## Na-Tl-Pb-Bi compound Na₂Tl₄PbBi in #139
DFT (PBEsol) results
average volume per atom: 27.8 Å³/atom

## lithium ruthenium oxide LiRuO₃ in #148
DFT (r2SCAN) results
density: 4.91 g cm⁻³
crystal binding energy relative to isolated atoms: 4.73 eV/atom